Ca₃Al₃TaSi₂O₁₄ (CTAS) (space group No. 150)
functional: derived from the study of a defect (r²SCAN, against HSE06's band edges), and from the study of self-trapping (r²SCAN, with the carrier's self-interaction removed)
ΔE for replacing h⁺ with H⁺: -1.26 eV